Crystal	Symmetry	Functional	Formation energy per atom [eV/atom]
SrSnF6 (strontium tin fluoride)	R-3	r2SCAN+SOC	-3.32
Mg-Sc-Au compound Mg2ScAu	F-43m	r2SCAN+SOC	-0.48